Calculated properties

| formula | symmetry | theory | average net Bader charge per V atom [e] | average net Bader charge per Mn atom [e] | average net Bader charge per Fe atom [e] |
|---|---|---|---|---|---|
| VMnFe | P3m1, No. 156 | r²SCAN | 0.70 | -0.30 | -0.40 |